Calculated properties

At the r²SCAN+rVV10 on rescaled r²SCAN geometries level, B at a vacancy trap on the Ta sublattice of Ta4N5 [I4/m, #87] (vacancy creation plus B insertion beside 3 N, B2H6 dissociating to supply B and give off H2, removed Ta at the pure element's chemical potential) (remark: not checked against measurements) shows a solution energy (without zero-point energy) of 2.94 eV and a solution energy (with zero-point energy from r2SCAN) of 2.64 eV.
According to r²SCAN+rVV10, a 2-atom Mn cluster on bare NiSi(010), in the setting Pnma, whose b is the shortest axis (lowest-energy motif found, surface reactions not excluded) (remark: may include a change of the surface itself; it reacts with the surface, and a lower structure may well be missing; the thin slab distorts; the surface is metastable, as it has a lower form) has a shortest Mn-Mn distance within the cluster of 3.04 Å, a shortest distance to a surface Si atom of 2.42 Å, a net Bader charge on the cluster of 1.33 e, a net Hirshfeld spin moment on the cluster of 8.1 μB and an adhesion energy against the free cluster frozen in this shape (positive if bound) of 7.48 eV.
At the rev-vdW-DF2//r²SCAN+rVV10 level, CF4 adsorbed on bare GaAs(110) (coverage 0.74 per nm², intact) (remark: the same calculation in r2SCAN+rVV10 missed its lab check) shows an adsorption energy (negative if bound) of -0.15 eV.
At the HISS level, N_O point defect close to the interface of amorphous HfO2 on amorphous InGaZn4O7 (a-InGaZn4O7 side, 1.9 Å from interface 2, local coordination 1 Ga + 1 In + 2 Zn) (remark: one site in one model; a nearby site is lower; a lower state of another sort isn't counted; includes a wider rearrangement of the stack; not converged with the cell's size; the same calculation in HSE06 missed its lab check) shows a transition level above valence band of amorphous InGaZn4O7 (+5/-1) of 2.34 eV.
According to DD-PBE0 on HSE06 geometries, a S dopant on an O site adjacent to a S dopant on an O site in baddeleyite-type HfO2 (charge +1, spin 1/2, on the O site with 3 Hf at a mean 2.08 Å and the O site with 3 Hf at a mean 2.08 Å, about C1 symmetry, nucleus: O with 3 Hf at 2.08 to 2.12 Å, 2.6 Å from the atom with the most spin) (remark: this charge is never the stable one) has an isotropic ¹⁷O hyperfine coupling a of -15.1 MHz, an axial ¹⁷O hyperfine coupling b (A∥ = a + 2b) of -6.59 MHz, a quadrupole coupling eQVzz/h of ¹⁷O of -1.12 MHz and a net spin on the atom (in its Voronoi cell) of 0.041 electrons.
According to r²SCAN molecular dynamics, one impact of a neutral 25 eV Xe atom on F-bearing amorphous SiO2, rearranged (perpendicular impact, aimed 0.56 Å laterally from a F atom lying 1.4 Å beneath the top and 0.92 Å from a Si atom 2.3 Å beneath the top, 0 K slab) (remark: one trajectory, not a mean; a learned potential made the glass) has a closest approach of the projectile to any F atom of 2.05 Å, a closest approach of the projectile to any O atom of 2.45 Å and a closest approach of the projectile to any Si atom of 2.12 Å.
According to HISS, a Zn dopant on a Si site in 4H-SiC [P63mc, #186] (at a hexagonal (h) Si lattice site, total spin moment 3 μB in the +1 charge state and 2 μB in the 0 charge state) (remark: the spin is unsure; such values missed their lab check) has an emission width at 0 K (electron capture at charge +1) of 0.33 eV.
At the optB88-vdW//rev-vdW-DF2 level, the reaction Ru(CH3)Cp(CO)2* → Ru(cyclo[CCHCHCHCH])(CH3)(CO)2* + H* on Ru(0001) precovered with 10.1 O per nm² (1.59 nm² cell) (remark: the same calculation in rev-vdW-DF2 missed its lab check on clean surfaces' barriers) shows an activation barrier from the adsorbed reactant of 1.20 eV.
According to r²SCAN+rVV10, the band of the bend of NH bonded to three Ta (the 3rd highest in wavenumber of 3 such; 11 modes per cell) on θ-TaN(0001), with a full layer of NH in the places of the next N (0.9 nm² supercell) (remark: such values missed their lab check in r2SCAN+rVV10; an idealized termination) has a harmonic wavenumber (intensity-weighted mean) of 619 cm-1 and a harmonic wavenumber with D in place of H of 493 cm-1.
According to harmonic transition-state theory on optB88-vdW//rev-vdW-DF2, H atom transfer from adsorbed CH3NC(CH3)N to the Al-terminated NiAl(100) surface, leaving CH3NC(CH2)N* (remark: the same calculation in rev-vdW-DF2 missed its lab check on barriers) has a log10 of the forward rate constant in s⁻¹ (200 °C) of 2.5, a log10 of the forward rate constant in s⁻¹ (300 °C) of 4.2, a log10 of the forward rate constant in s⁻¹ (400 °C) of 5.4 and a log10 of the backward rate constant in s⁻¹ (300 °C, per site at unit coverages) of -1.2.
At the r²SCAN level, a Ga atom (bonded to 5 O at 1.82 to 2.08 Å) in amorphous indium gallium zinc oxide with an atomic ratio of In:Ga:Zn = 2:3:1 (quenched sample no. 5, free of defects) (remark: such values missed their lab check; a learned potential made the glass) shows a quadrupole coupling C_Q of ⁷¹Ga of 18.4 MHz and a field-gradient asymmetry η of 0.80.
At the RPBE on r²SCAN geometries level, a Zr dopant on a Rh site in RhSi [Pnma, #62] (remark: not checked against measurements; may not be converged with the cell's size) shows a solution energy (against bulk Zr and bulk Rh) of 1.54 eV.